Calculated properties

We ran rSCAN on AlGaSe5 (I-4) (remark: doubtful) and found that its effective mass of electrons is 0.64 m_e.

We ran TASK on Ba<sub>2</sub>AuP (R3m, no. 160) and found that its effective mass of electrons is 0.55 m_e.

We ran hybrid DFT (HSE06) on Ca<sub>2</sub>SnS<sub>3</sub> (Immm, no. 71) (remark: doubtful: the cell's symmetry or starting geometry may have kept it from a lower structure) and found that its effective mass of electrons is 0.21 m_e.

We ran DFT (r2SCAN) on Al<sub>3</sub>As<sub>2</sub>Sb (I-4m2, no. 119) (remark: doubtful) and found that its effective mass of electrons is 0.34 m_e.

When Na<sub>2</sub>CuAsS<sub>4</sub> (I-42m, no. 121) is calculated with DFT (r2SCAN), the effective mass of electrons is 0.53 m_e.

We ran LDA (VWN) on CsRbKP (F-43m) and found that its effective mass of electrons is 0.14 m_e.

We ran rev-vdW-DF2 on WMo<sub>2</sub>SSe<sub>5</sub> (Cm, no. 8) (remark: doubtful) and found that its effective mass of electrons is 0.62 m_e.

We ran MGGAC on Y<sub>2</sub>In<sub>2</sub>AlN<sub>5</sub> (R-3m, no. 166) and found that its effective mass of electrons is 0.45 m_e.

When Mg8Te7O (P3m1) is calculated with TASK, the effective mass of electrons is 0.32 m_e.

When Cs<sub>2</sub>HgGeCl<sub>6</sub> (Fm-3m, no. 225) is calculated with WC, the effective mass of electrons is 0.24 m_e.

We ran DFT-PBEsol on MgZnGeS<sub>4</sub> (I-4, no. 82) and found that its effective mass of electrons is 0.27 m_e.

When BeHg<sub>3</sub>Te<sub>3</sub>S (R3m, no. 160) is calculated with DFT (r2SCAN), the effective mass of electrons is 0.07 m_e.

We ran HISS on AgCuAl2Te4 (I-42m) and found that its effective mass of electrons is 0.17 m_e.

When Ga4Te2SeS (R3m) is calculated with DFT (LDA), the effective mass of electrons is 0.10 m_e.

We ran rVV10 on HfSn<sub>2</sub>S<sub>5</sub>Se (Cm, no. 8) (remark: doubtful: the gap is so narrow that the bands may be inverted) and found that its effective mass of electrons is 0.67 m_e.

When ZrTiTe4Br4 (C2) is calculated with BEEF-vdW, the effective mass of electrons is 0.76 m_e.